Calculated properties

HSE06 at r2SCAN's lattice predicts that a substitutional nitrogen atom neighboring a substitutional antimony atom in c-Si (charge state 0, C_3v symmetry) has an average N–Si bond length (3 bonds of the defect N, 64-site supercell, single k-point) of 1.835 Å.

RPBE at r2SCAN's lattice gives nitrogen substituting for carbon neighboring a silicon vacancy in 4H-SiC (#186) (4H host, defect with charge -1 and Cs point-group symmetry) an average distance between the defect N atom and 3 neighboring Si atoms of 1.773 Å.